DFT results

With MACE-MPA-0 (machine-learned potential), we obtain for Zn2SiGeP4 [No. 7] (superlattice, 2/2 stacking) a shear modulus (Hill average) of 30.02 GPa, a Young's modulus (Hill average) of 79.83 GPa, a Poisson's ratio (Hill average) of 0.330, a longitudinal speed of sound in a polycrystal of 5.672 km/s, a transverse speed of sound in a polycrystal of 2.860 km/s and an elastic Debye temperature of 351.1 K.

Calculations on Ti4MoCo3 [P4/mmm] with PET-OMat-S (machine-learned potential) yield a formation energy of -0.3 eV per atom.

With WC, we obtain for ordered Sn0.5Ge0.5O2 [No. 65] (remark: doubtful: it includes the strain energy of another functional's geometry) a formation energy of -1.7 eV per atom.

With MACE-MPA-0 (machine-learned potential), we obtain for Ca4Co3Ir3Pb2 [R-3m] (1 + 1 superlattice) a volume of 19 Å³ per atom.